PET-MAD, by classical dynamics at 300 K gives RhScGe (Pnma, #62) (temperature: 1600) a linear expansion coefficient α at 300 K from uMLIP molecular dynamics of 10.9 10⁻⁶/K.

DFT (r2SCAN) gives Mo4Ba5SbO8F21 (P1, #1) a magnetic moment per atom of 0.00 μ_B/atom.

DFT (r2SCAN) gives IrInCs2Te2Se2 (R-3m, #166) a heat of formation of -0.82 eV atom⁻¹.

hybrid DFT (HSE06) gives MgAl2O4 (Imma) a calculated E_g^dir of 6.71 eV, a ρ of 3.61 g/cm^3 and a decomposition energy ΔE_d (compound minus competing phases) of 41 meV per atom. Experiment gives MgAl2O4 (spinel, Fd-3m) a density of 3.58 g/cm³.

DFT (r2SCAN) predicts that ReAg63Al8 (I4/mmm) has a bulk modulus of 107 GPa.

DFT (r2SCAN) gives Al5Be2Si2As9 (C2, #5) a shear modulus of elasticity of 51 GPa and an elastic modulus of 125 GPa.

DFT (r2SCAN) predicts that TiBe5N4 (R3m, #160) has a shear modulus of elasticity of 176 GPa and an elastic modulus of 420 GPa.

DFT (r2SCAN) gives Al4GaPd4 (P-4c2, #116) a bulk modulus of 114 GPa.

r2SCAN+rVV10 predicts that VInTe2O8 (P21/c, #14) has a ρ of 5.48 g/cm^3, a decomposition energy ΔE_d (compound minus competing phases) of -17 meV per atom and an energy of cohesion of 4.68 eV atom⁻¹. When VInTe2O8 (P21/c) is measured, the density is 5.391 g/cm³ (X-ray density).

DFT (r2SCAN) gives PdNi3 (P4/nmm, #129) a bulk modulus of 205 GPa.

DFT (r2SCAN) gives Ir2BiO6 (P-31m, #162) a ρ of 9.91 g/cm^3, a decomposition energy ΔE_d (compound minus competing phases) of 66 meV per atom and an energy of cohesion of 4.68 eV atom⁻¹.

r2SCAN+U+rVV10 gives the (010) surface of BiCuO2 (P2/c) an ionisation energy of 4.19 eV.